ωB97M-V/SMD//B3LYP-D4 with 12 explicit outer waters and a learned potential's vibrations gives the aqueous conversion of [CoF4(H2O)2]⁻ (octahedral, singlet) to [CoF4(H2O)2]⁻ (octahedral, quintet) (remark: not checked against measurements; unsure by about 10 kJ/mol) a standard Gibbs free energy change at 25 °C of 9.0 kJ/mol. RPBE on r²SCAN geometries gives vacancy-assisted Ta migration in Ti<sub>5</sub>Si<sub>3</sub> (space group P6<sub>3</sub>/mcm, #193) (at a Ti lattice site with a paired Ti vacancy, rich limits bounded by the pure elements or by spontaneously forming vacancies, no competing compounds included) (remark: the same calculation in r2SCAN missed its lab check; diffusion in real samples may be far faster) an E<sub>a</sub> for diffusion, equilibrium c<sub>v</sub>, Ti-rich of 5.52 eV and an E<sub>a</sub> for diffusion, equilibrium c<sub>v</sub>, Si-rich of 4.32 eV. PBE0-D3(BJ)//ωB97X-D3(BJ) predicts that gaseous Ir(C2H4)(CO) (name: carbonyl(ethylene)iridium) (remark: not checked against measurements) has a vertical ionization energy of 7.93 eV, an adiabatic ionization energy (AIE) of 7.65 eV, an EA (vertical) of 1.03 eV, an AEA of 1.66 eV and a first VDE of the corresponding monoanion of 1.87 eV. rev-vdW-DF2 predicts that the reaction MoF* → Mo* + F* on Mo(110) precovered with 10.7 F per nm² (A = 1.12 nm²) (remark: the layer has a lower arrangement that the search missed; the saddle has no imaginary mode on a rigid slab; the layer rearranges into a higher form than its reference, and a lower one may exist) has a length of the breaking Mo-F bond in the transition state of 2.21 Å, a net Bader charge of the adsorbate at the transition state of -0.37 e and a ΔE<sub>ZPE</sub>‡ for the forward reaction of -0.01 eV. r²SCAN+rVV10 predicts that layered h-GaN (constrained flat) with 16.7% Sc on the cation sublattice and the dopants successively filling adjacent c-planes (no external stress, supercell composition Ga<sub>40</sub>Sc<sub>8</sub>N<sub>48</sub>) has a cell volume divided by the number of cation sites of 22.71 Å³ and an axial ratio c/a of 1.342. transition-state theory on rev-vdW-DF2//r²SCAN+rVV10 predicts that the reaction HfCl4 → HfCl3* + Cl* at a full inhibitor layer of 2,2,6,6-tetramethyl-3,5-heptanedione (enol) (bound by Hthd → C11H19O2* + ½ H2; 1.3 per nm²), less one molecule per cell, on clean (111) surface of copper (lateral cell area 1.48 nm², under 10 Pa of gas) (remark: not checked against measurements; the product can fall back, so it assumes a further step that takes 1 s; with estimated vibrations) has a log10 of the net turnover frequency in s⁻¹ at 150 °C, neglecting competing reactions of -1.4, a log10 of the net turnover frequency in s⁻¹ at 250 °C, neglecting competing reactions of -3.4 and a log10 of the net turnover frequency in s⁻¹ at 350 °C, neglecting competing reactions of -4.8. r²SCAN+rVV10 gives anatase (TiO<sub>2</sub>)_8 containing 3 substitutional Te at Ti positions (single stress-free SQS cell, P1) (remark: not checked against measurements; the anatase cell is partly reconstructed) an avg. bond distance for Te of 1.965 Å, a minimum Te bond distance d<sub>min</sub> of 1.899 Å, an effective CN of Te atoms of 3.5, a largest tellurium shift from the ideal position of 0.56 Å, an avg. bond distance for Ti of 1.900 Å and a minimum Ti bond distance d<sub>min</sub> of 1.784 Å. ωB97M-V/SMD//B3LYP-D4 with no outer waters predicts that the aqueous conversion of [Zn(C6H6O7)(H2O)3] (octahedral, singlet, ligand bound by 1 alcohol OH and 2 carboxyl O, protonated at carboxyl O and coordinated alcohol O) to [Zn(C6H6O7)(H2O)4] (octahedral, singlet, ligand bound by 1 alcohol OH and 1 carboxyl O, protonated at carboxyl O and coordinated alcohol O) (balanced by liquid water; ligand, in any protonation state: citrate) (remark: not checked against measurements) has a standard Gibbs free energy change at 25 °C of 10.4 kJ/mol. PBEsol + Boltzmann transport with a constant mean free path gives Ta<sub>3</sub>Be<sub>2</sub> (space group P4/mbm, #127) (r2SCAN-relaxed structure) (remark: the same calculation in r2SCAN missed its lab check) a n<sub>H</sub>(295 K) from the magnitude of the mean Hall coefficient of 3.70 ×10²² cm⁻³ and a carrier Hall mobility normalised to a mean free path of 1 nm at 295 K of 1.79 cm²/(V s). r²SCAN gives an extra Cu atom in amorphous CaMgSi2O6 (charge +2, mean over cells' lowest sites) (remark: this method missed its lab check; a learned potential made the glass) a distance between Cu and the closest atom of 1.94 Å. r²SCAN predicts that RhSn<sub>2</sub> (space group Cmce, #64) (lattice constants b < c < a) has an a of 12.288 Å, a cell length b of 6.325 Å and a unit cell dimension c of 6.327 Å. transition-state theory on optB88-vdW//r²SCAN+rVV10 predicts that the reaction BCl3 → BCl2* + Cl* on bare Ge(100), with buckled dimers (p(2×2)) (1.28 nm² cell, gas at 10 Pa) (remark: r2SCAN+rVV10 missed its lab check on sticking probabilities; a by-product's leaving isn't counted; a lower path may exist; no saddle was found; the adsorbed molecule has a nearly broken bond; the product can fall back, so it assumes a further step that takes 1 s) has a log10 of the net turnover frequency in s⁻¹ at 150 °C, neglecting competing reactions of 1.1, a log10 of the net turnover frequency in s⁻¹ at 250 °C, neglecting competing reactions of -1.3, a log10 of the net turnover frequency in s⁻¹ at 350 °C, neglecting competing reactions of -3.0 and a log10 of the net turnover frequency in s⁻¹ at 450 °C, neglecting competing reactions of -4.1.